Computed values

Task: estimate the DFT-r2SCAN result for RhAlCa2O5 (Cmc21) (remark: signs depend on the cell's orientation).
Answer: electro-optic coefficient r33 1.71 pm/V, electro-optic coefficient r42 -0.87 pm/V, electro-optic coefficient r13 0.55 pm/V, electro-optic coefficient r51 0.31 pm/V and electro-optic coefficient r23 -0.26 pm/V

Q: What does DFT-r2SCAN give for Sm3NaSiS7 (P63) (remark: signs depend on the cell's orientation)?
A: The electro-optic coefficient r33 is -1.48 pm/V, the electro-optic coefficient r13 is 0.93 pm/V, the electro-optic coefficient r41 is -0.17 pm/V and the electro-optic coefficient r51 is 0.04 pm/V.

Q: What does r2SCAN and r2SCAN+rVV10 give for ZnIn2Se3S (P1) (remark: signs depend on the cell's orientation)?
A: The electro-optic coefficient r51 is 0.21 pm/V, the electro-optic coefficient r11 is 0.21 pm/V, the electro-optic coefficient r12 is 0.18 pm/V, the electro-optic coefficient r42 is -0.17 pm/V, the electro-optic coefficient r61 is 0.17 pm/V and the electro-optic coefficient r32 is -0.15 pm/V.

Q: What does DFT-r2SCAN give for ZnNa6S4 (P63mc) (remark: signs depend on the cell's orientation)?
A: The electro-optic coefficient r33 is -3.05 pm/V, the electro-optic coefficient r13 is 0.90 pm/V and the electro-optic coefficient r51 is 0.58 pm/V.